(110)-oriented Au5Ag surface (C2/m), 10.9 Å film by MACE-MPA-0 (machine-learned potential) → specific surface energy 0.92 J/m²
(11-20)-oriented CrP surface (P63/mmc), 9.1 Å film by DFT-LDA (remark: doubtful) → specific surface energy 2.29 J/m²
(001)-oriented FeSi-type CoSi surface, 6.6 Å film by DFT-LDA → specific surface energy 2.35 J/m²
(100)-oriented B27 TiSi surface, 12.9 Å film by PW91 (remark: doubtful: it includes the strain energy of another functional's geometry) → specific surface energy 2.46 J/m²
(100)-oriented TiNbGe2Si2 surface (C2), 8.6 Å film by MACE-MPA-0 (machine-learned potential) → specific surface energy 1.67 J/m²
(001)-oriented Ni3Ga2Sb2 surface (C2/m), 10.3 Å film by DFT-LDA (remark: doubtful: it includes the strain energy of another functional's geometry) → specific surface energy 0.78 J/m²
Fe2GeSi (Pmn21), (010) surface, 5.5 Å film by MACE-MPA-0 (machine-learned potential) → specific surface energy 1.93 J/m²
rutile SnO2 (P42/mnm), (100) surface, 9.5 Å film by DFT (PBEsol) → specific surface energy 1.29 J/m²
(111)-oriented Co surface (Fm-3m), 6.1 Å film by RPBE → specific surface energy 1.94 J/m² [experimental value: Co (Fm-3m): mean surface energy = 1.95 J/m² (solid at melting point)]
(110)-oriented ThPdSn surface (F-43m), 14.2 Å film by DFT (PBEsol) → specific surface energy 1.49 J/m²
(11-20)-oriented Ag2GaSn surface (P-6m2), 8.1 Å film by DFT (PBE) → specific surface energy 0.36 J/m²
(010)-oriented TaNb surface (Cmmm), 18.5 Å film by optB88-vdW (remark: doubtful: it includes the strain energy of another functional's geometry) → specific surface energy 2.41 J/m²